According to DFT-HSE06, C2H6MnO6P2 [P-1] has a theoretical energy gap of 5.6 eV.

According to DFT-HSE06, Ag2AlCl6 [C2/c, no. 15] has a theoretical energy gap of 0.0 eV.

According to DFT-HSE06, SrAu4Sn [F-43m, no. 216] has a theoretical energy gap of 0.0 eV.

At the DFT-HSE06 level, ZnSnGe2O6 [C2/c, no. 15] shows a theoretical energy gap of 3.3 eV.